First-principles data

Q: What does harmonic transition-state theory on rev-vdW-DF2 give for the decomposition of surface-bound NHNH to surface-bound NHN and hydrogen adatom on Mo(110) (remark: this method missed its lab check on barriers)?
A: The log10 of the forward rate constant in s⁻¹ (200 °C) is 2.8, the log10 of the forward rate constant in s⁻¹ (300 °C) is 4.7, the log10 of the forward rate constant in s⁻¹ (400 °C) is 6.0, the log10 of the backward rate constant in s⁻¹ (300 °C, per site at unit coverages) is -0.8 and the log10 of the reaction probability per collision from the gas (300 °C) is 0.0.

Task: estimate the harmonic transition-state theory on RPBE//rev-vdW-DF2 result for the reaction CH3CHC(O)CHCHC* → CH2CHC(O)CHCHC* + H* on Rh(211).
Answer: log10 of the forward rate constant in s⁻¹ (200 °C) 8.8, log10 of the forward rate constant in s⁻¹ (300 °C) 9.4, log10 of the forward rate constant in s⁻¹ (400 °C) 9.9 and log10 of the backward rate constant in s⁻¹ (300 °C, per site at unit coverages) 8.0

Q: What does harmonic transition-state theory on rev-vdW-DF2 give for the reaction Ru(cymene)(tmm)* + O* → Ru(cyclo[C(C(CH3)2)CHCHC(CH3)CHCH])(tmm)* + OH* on Ru(0001) (cymene: p-cymene, tmm: trimethylenemethane) (remark: this method missed its lab check on barriers; only an estimate, as no saddle converged)?
A: The log10 of the forward rate constant in s⁻¹ (200 °C, per site at unit coverages) is -0.7, the log10 of the forward rate constant in s⁻¹ (300 °C, per site at unit coverages) is 1.7, the log10 of the forward rate constant in s⁻¹ (400 °C, per site at unit coverages) is 3.3 and the log10 of the backward rate constant in s⁻¹ (300 °C, per site at unit coverages) is -19.5.